Compound; Symmetry; System; Method; Remark; Result
Mo/Si-terminated tetragonal MoSi2(110) with one Mo atom at 2.3 Å depth replaced by Al; -; -; BEEF-vdW on rescaled rev-vdW-DF2 geometries; the same calculation in rev-vdW-DF2 missed its lab check on pure metals; "substitutional energy of Al at the Mo site (μ_Al and μ_Mo from the pure solids) 2.84 eV; E_seg (vs. equivalent site 4.6 Å deep, negative when this site is preferred) -0.41 eV"
a 4-atom Mg cluster on bare α-Al2O3(0001); -; lowest flat-lying form; r2SCAN+rVV10; the flat form isn't level; "min. d(Mg–Mg), intracluster 2.99 Å; d_min(O_surf) 2.01 Å; Hirshfeld-partitioned net spin moment on the supported cluster 0.3 Bohr magnetons; binding energy of the cluster to the surface, relative to the free cluster in the same frozen geometry (positive if bound) 6.58 eV"
CoSi2; Fm-3m; (210) surface, outer planes as cut: Co/Si2/Co/Si2 at depths of 0.0/0.6/1.2/1.8 Å; RPBE//rev-vdW-DF2; not checked against measurements; E_surf (at mid-range chemical potentials) 2.06 J/m^2
amorphous In-Ga-Zn-O (In:Ga:Zn = 2:3:1); -; O atom (bonded to 1 In, 1 Ga and 1 Zn at 1.80 to 2.10 Å), sample 1, generated by quenching, no defect introduced; r²SCAN; "such values missed their lab check; a learned potential made the glass"; "NQCC C_Q for ¹⁷O 5.14 MHz; η_Q 0.68"
the Σ21 (111) twist grain boundary in fcc Au; -; -; r²SCAN; not checked against measurements; "work of separation W_sep to relaxed, clean crystal surfaces 1.60 J/m^2; work of separation of the perfect crystal along the grain boundary planes 1.76 J/m^2"
TiN(111), with a full layer of NH in the places of the next N versus amorphous SiO2 with 4.1 OH per nm²; -; initial uptake of HfCl4 with no inhibitor, precursor pressure of 10 Pa; transition-state theory on optB88-vdW//r2SCAN+rVV10 (no better than guessing on published processes); "r2SCAN+rVV10 missed its lab check on sticking probabilities; first steps on ideal surfaces, not a film's selectivity; one patch of a glass that a learned potential made; the slab has a lower form; this approach missed its lab check on selectivity"; "log10 of the uptake rate on NH-covered TiN over that on SiO2 (150 °C) 0.0; log10 of the uptake rate on NH-covered TiN over that on SiO2 (250 °C) 0.0; log10 of the uptake rate on NH-covered TiN over that on SiO2 (350 °C) 0.1"
beta-Ga2O3; C2/m, No. 12; S_O-F_O complex, charge +1, on the O site with 3 Ga at 1.84 to 1.94 Å, atom: Ga with 3 O at 1.81 to 1.83 Å and 1 F at 1.95 Å, 1.9 Å from the defect; PBEsol ΔSCF on r2SCAN geometries; such values missed their lab check, which had only other elements; "ΔE_B(Ga 2p) relative to the same site in the perfect lattice 0.86 eV; Ga 2p XPS chemical shift vs. the mean of all gallium sites in the defect-free crystal 0.93 eV"
bare Ru(0001) slab; -; "reaction Hf(NO3)4 → HfN4O12* (with its ring open) at a full inhibitor layer of bis(dimethylamino)dimethylsilane (bound by SiMe2(NMe2)2 → SiC6H17N2* + ½ H2; 1.9 per nm²), less one molecule per cell,, 1.57 nm² supercell"; r2SCAN+rVV10; "not checked against measurements; other bonds change too"; adsorbed-product state energy with respect to the isolated reactants -7.09 eV